triclinic SnTiCa$_2$Si$_2$O$_{10}$ (space group P$\bar{1}$), N dopant on an O site ($\mathrm{N_{O}}$), site 2i at 0.1 0.68 0.87 | r2SCAN with HSE06 band edges (remark: further charges may be stable) | trap level E$_t$ − E$_v$ (+3/+2): 0.64 eV | trap depth E$_c$ − E$_t$ (+3/+2): 4.41 eV | trap level E$_t$ − E$_v$ (+2/0): 1.72 eV | trap depth E$_c$ − E$_t$ (+2/0): 3.33 eV | trap level E$_t$ − E$_v$ (0/−1): 2.12 eV | trap depth E$_c$ − E$_t$ (0/−1): 2.92 eV
β-Si3N4 (space group P63/m), Al on Si's site | HSE06 | trap level E$_t$ − E$_v$ (0/−1): 0.59 eV | trap depth E$_c$ − E$_t$ (0/−1): 5.18 eV
rhombohedral NaErS$_{2}$ (space group No. 166), substitutional holmium impurity at the sodium site | r2SCAN with HSE06 band edges (remark: further charges may be stable; 4f levels left out) | trap level E$_t$ − E$_v$ (+2/+1): 3.05 eV | trap depth E$_c$ − E$_t$ (+2/+1): 0.20 eV | trap level E$_t$ − E$_v$ (+1/0): 3.20 eV | trap depth E$_c$ − E$_t$ (+1/0): 0.05 eV
orthorhombic Ga$_6$Ba$_2$O$_{11}$ (space group Pnnm), C dopant on an O site ($\mathrm{C_{O}}$), site 8h at 0.14 0.95 0.16 | r2SCAN with HSE06 band edges (remark: further charges may be stable) | trap level E$_t$ − E$_v$ (−1/−2): 4.04 eV | trap depth E$_c$ − E$_t$ (−1/−2): 0.50 eV
Ca2SnO4 (space group Imma), Ca on Sn's site | r2SCAN with HSE06 band edges (remark: further charges may be stable) | trap level E$_t$ − E$_v$ (−1/−2): 1.74 eV | trap depth E$_c$ − E$_t$ (−1/−2): 2.00 eV
tetragonal InBa$_3$Se$_4$Br (space group I4/mcm), F dopant on a Se site ($\mathrm{F_{Se}}$) | r2SCAN+rVV10 with HSE06 band edges (remark: further charges may be stable) | trap level E$_t$ − E$_v$ (+1/−1): 1.85 eV | trap depth E$_c$ − E$_t$ (+1/−1): 1.30 eV
monoclinic ordered Zr$_{0.5}$Ti$_{0.5}$O$_2$ (space group P2/c), N dopant on an O site ($\mathrm{N_{O}}$), site 4g at 0.26 0.44 0.99 | HSE06 (remark: further charges may be stable) | trap level E$_t$ − E$_v$ (+3/−1): 1.99 eV | trap depth E$_c$ − E$_t$ (+3/−1): 2.75 eV
wurtzite gallium nitride, Ga vacancy ($\mathrm{V_{Ga}}$) | HSE06 | trap level E$_t$ − E$_v$ (0/−1): 1.55 eV | trap depth E$_c$ − E$_t$ (0/−1): 1.65 eV | trap level E$_t$ − E$_v$ (−1/−2): 1.91 eV | trap depth E$_c$ − E$_t$ (−1/−2): 1.29 eV | trap level E$_t$ − E$_v$ (−2/−3): 2.19 eV | trap depth E$_c$ − E$_t$ (−2/−3): 1.00 eV
cubic Tb$_{3}$Cu$_{3}$Sb$_{4}$ (space group No. 220), terbium-on-copper antisite | r2SCAN with HSE06 band edges (remark: further charges may be stable; 4f levels left out) | trap level E$_t$ − E$_v$ (+2/+1): 0.50 eV | trap depth E$_c$ − E$_t$ (+2/+1): 0.08 eV
NaCl-type barium selenide, interstitial Se ($\mathrm{Se_{i}}$) | r2SCAN+rVV10 with HSE06 band edges | trap level E$_t$ − E$_v$ (+2/+1): 0.39 eV | trap depth E$_c$ − E$_t$ (+2/+1): 2.42 eV | trap level E$_t$ − E$_v$ (+1/0): 0.42 eV | trap depth E$_c$ − E$_t$ (+1/0): 2.38 eV | trap level E$_t$ − E$_v$ (0/−2): 2.56 eV | trap depth E$_c$ − E$_t$ (0/−2): 0.25 eV
orthorhombic dibarium silicide (space group Pnma), interstitial Ba ($\mathrm{Ba_{i}}$) | HSE06 (remark: further charges may be stable) | trap level E$_t$ − E$_v$ (+2/+1): 0.29 eV | trap depth E$_c$ − E$_t$ (+2/+1): 0.01 eV | trap level E$_t$ − E$_v$ (+1/0): 0.30 eV | trap depth E$_c$ − E$_t$ (+1/0): 0.00 eV
hexagonal ordered W$_{0.5}$Mo$_{0.5}$Se$_2$ (space group P$\bar{6}$m2), Re dopant on a W site ($\mathrm{Re_{W}}$) | r2SCAN+rVV10 with HSE06 band edges | trap level E$_t$ − E$_v$ (+1/0): 1.07 eV | trap depth E$_c$ − E$_t$ (+1/0): 0.35 eV
spinel magnesium scandium selenide (space group Fd$\bar{3}$m), Al dopant on a Mg site ($\mathrm{Al_{Mg}}$) | HSE06 | trap level E$_t$ − E$_v$ (+1/0): 2.00 eV | trap depth E$_c$ − E$_t$ (+1/0): 0.03 eV
zinc-blende boron nitride, complex of a N vacancy and an O dopant on a N site ($\mathrm{V_{N}}$–$\mathrm{O_{N}}$) | PBE0 (remark: O_N–v_N can rearrange into a lower defect) | trap level E$_t$ − E$_v$ (+2/0): 3.41 eV
CaGeO3 perovskite (space group Pnma), interstitial H | HSE06 | trap level E$_t$ − E$_v$ (+1/0): 3.86 eV | trap depth E$_c$ − E$_t$ (+1/0): 0.02 eV
Cs2Rb3Br5 (space group C2/m), Sr on Rb's site, site 2a at 0 0 0 | HSE06 | trap level E$_t$ − E$_v$ (+1/0): 4.99 eV | trap depth E$_c$ − E$_t$ (+1/0): 0.21 eV
xenotime terbium phosphate, C dopant on an O site ($\mathrm{C_{O}}$) | HSE06 (remark: further charges may be stable; 4f levels left out) | trap level E$_t$ − E$_v$ (+4/+2): 1.44 eV | trap depth E$_c$ − E$_t$ (+4/+2): 6.44 eV | trap level E$_t$ − E$_v$ (+2/+1): 1.90 eV | trap depth E$_c$ − E$_t$ (+2/+1): 5.98 eV | trap level E$_t$ − E$_v$ (+1/0): 2.49 eV | trap depth E$_c$ − E$_t$ (+1/0): 5.39 eV
α-strontium cyanamide, Li dopant on a Sr site ($\mathrm{Li_{Sr}}$) | DD-RSH-CAM (remark: further charges may be stable) | trap level E$_t$ − E$_v$ (0/−1): 1.70 eV | trap depth E$_c$ − E$_t$ (0/−1): 4.70 eV
monoclinic ordered Sr$_{0.2}$Ca$_{0.8}$O (space group C2/m), Sr vacancy ($\mathrm{V_{Sr}}$) | r2SCAN with HSE06 band edges | trap level E$_t$ − E$_v$ (−1/−2): 1.32 eV | trap depth E$_c$ − E$_t$ (−1/−2): 3.84 eV
Bi2W2O9 (space group Pbcn), Co on W's site | HSE06 | trap level E$_t$ − E$_v$ (+2/+1): 0.56 eV | trap depth E$_c$ − E$_t$ (+2/+1): 3.01 eV | trap level E$_t$ − E$_v$ (+1/−3): 1.21 eV | trap depth E$_c$ − E$_t$ (+1/−3): 2.36 eV | trap level E$_t$ − E$_v$ (−3/−4): 2.07 eV | trap depth E$_c$ − E$_t$ (−3/−4): 1.50 eV
Li4SrP2 (space group R-3m), Mg on Li's site, site 6c at 0 0 0.14 | r2SCAN with HSE06 band edges | trap level E$_t$ − E$_v$ (+1/0): 1.62 eV | trap depth E$_c$ − E$_t$ (+1/0): 0.03 eV
triclinic C$_{16}$H$_{14}$CuIN$_2$S$_3$ (space group P$\bar{1}$), H vacancy ($\mathrm{V_{H}}$) | HSE06 (remark: further charges may be stable) | trap level E$_t$ − E$_v$ (0/−1): 1.75 eV | trap depth E$_c$ − E$_t$ (0/−1): 1.24 eV
tetragonal Ca$_3$BN$_3$ (space group P4/mmm), N-on-B antisite ($\mathrm{N_{B}}$) | DD-RSH-CAM (remark: further charges may be stable) | trap level E$_t$ − E$_v$ (0/−1): 1.64 eV | trap depth E$_c$ − E$_t$ (0/−1): 0.12 eV
triclinic Ti$_2$HfCaO$_7$ (space group P$\bar{1}$), Ti vacancy ($\mathrm{V_{Ti}}$), site 2i at 0.08 0.48 0.25 | r2SCAN with HSE06 band edges | trap level E$_t$ − E$_v$ (−3/−4): 1.78 eV | trap depth E$_c$ − E$_t$ (−3/−4): 2.85 eV